Computed values

- hexagonal RhTe (10-10) with an orthorhombic Fe3Al2Si4 (010) overlayer: r²SCAN+rVV10 work per unit area to separate the interface into two free surfaces 2.35 J m-2, shortest interatomic distance across the interface 2.38 Å, contact potential difference -0.61 eV